Formula  Symmetry  System  Theory  Remark  A_iso(⁷⁵As) [MHz]  Axial component T of the As-75 hyperfine tensor (A∥ = a_iso + 2T) [MHz]
zinc-blende GaAs  F-43m  interstitial Ir, charge +2, spin 1/2, about Cs symmetry, nucleus: As with 1 Ir at 2.42 Å and 3 Ga at 2.47 to 2.51 Å, 2.42 Å from the atom with the most spin, mean of 2 alike  HSE06  rough, as it's sensitive to the k-mesh; the isotropic part lacks core polarization; in a test radical the isotropic part was over 25% off the all-electron value  9.04  15.3